Crystal  Space group  Case  Functional  Remark  Result
alpha-aluminium oxide  R-3c, #167  Ge–Mg defect pair (Ge(Al)–Mg(Al)), charge +1, spin 1/2, about C1 symmetry, nucleus: O with 4 Al at 1.84 to 2.06 Å, 2.73 Å from the atom with the most spin  HSE06  HSE06, which gave the structure, may spread the hole too far  ¹⁷O Fermi contact term -2.65 MHz; anisotropic ¹⁷O hyperfine coupling constant b (A∥ = a + 2b) -7.94 MHz; ¹⁷O NQCC 2.27 MHz; asymmetry of the EFG tensor 0.70; spin density integrated over the atom's Voronoi cell 0.043 electrons; atomic s spin population ρs (PAW sphere) 0.001 electrons
beta-gallia  -  substitutional Re impurity at the Ga site (Re(Ga)), charge +1, spin 3/2, on the Ga site with 6 O at a mean 2.00 Å, about Cs symmetry, nucleus: Re with 6 O at 2.00 to 2.06 Å, part of the defect and with the most spin  PBEsol on HSE06 geometries  -  spin density integrated over the atom's Voronoi cell 2.149 electrons
the reaction (CH3)2NNH2* → CH3N(CH2)NH2* + H* on Rh(111) precovered with 1.9 acac per nm²  -  1.57 nm² cell, acac: acetylacetonate  rev-vdW-DF2  this method missed its lab check on clean surfaces' barriers; the barrier may be too high, as the path starts above the reactants' lowest state; the clean surface's cell may differ in width  TS energy shift, covered minus clean surface, gas-referenced 0.03 eV
α-cristobalite SiO2(101) with 4.9 single silanols per nm², then modified (added HCl: 3.7 per nm²)  -  recoil ejection of H from the surface, kick along the outward normal to the H atom and not to its ligands, which has 1 H-Cl bond to the surface or its ligands and lies 0.40 Å below the highest atom, 1.63 nm² cell at 0 K  HSE06 on r2SCAN geometries  not checked against measurements  single-point removal energy of neutral H with no geometry optimization 4.49 eV